Computed values

* Pnma PtSi(101) on Pnma YScO3(100): r2SCAN+rVV10 (remark: this method failed a lab check: work of separation) work of separation 1.44 J/m²